Calculations on the reaction OH* + aniline → NHPh* + H2O on amorphous SiO₂ film surface with an areal OH density of 4.1/nm² (1.45 nm² cell, gas at 10 Pa) with transition-state theory on r²SCAN+rVV10 (remark: this method missed its lab check on sticking probabilities; one patch of a glass that a learned potential made; the slab has a lower form) yield a Arrhenius activation energy of the reaction from the adsorbed state (250 °C) of 1.68 eV, a log10 of the prefactor of the reaction from the adsorbed state in s⁻¹ (250 °C) of 11.9, a log10 of the rate constant of the reaction from the adsorbed state in s⁻¹ (250 °C) of -4.3, a log10 of the reverse rate constant in s⁻¹ (250 °C) of 10.7 and a log10 of the reaction probability per collision (250 °C) of -11.7.